Nb3Cr intermetallic (C2/m)
functional: HSE06
mean atomic volume: 16 Å3/atom

Ba2AgZn4Al3 (P-4m2)
functional: r²SCAN
a: 4.642 angstrom
length of lattice vector c: 10.56 angstrom